First-principles data

We ran r2SCAN meta-GGA on the (101) surface of ScTa4Fe5 (P4/mmm) (8.9 Å film) and found that its N(E) within ~0.2 eV of EF is 0.719 states/eV per atom, its DOS spin polarization near EF is 25.48 % and its highest spin moment of any atom is 2.972 μ_B. When Ir substituting for Fe in L10 NiFe (P4/mmm) (1 in 16) is calculated with PET-OMat-S (machine-learned potential), the ΔE_sub is -0.05 eV. We ran DFT (PBEsol) on the (100) surface of BaSr2Pd2 (Cmc21) (4.5 Å film) and found that its N(E) within ~0.2 eV of EF is 0.711 states/eV per atom. When Ba2Ca2Ag4TeS3F4 (I4mm, No. 107) is calculated with HSE06 hybrid DFT, the E_form is -2.09 eV/atom.